Na3Ag3Sb2 (R-3m, rhombohedral), uniaxially strained by +2% along [0001], zero transverse strain | MACE-MPA-0 (machine-learned potential) | lowest optical phonon frequency at Γ (imaginary shown as negative): 44.16 1/cm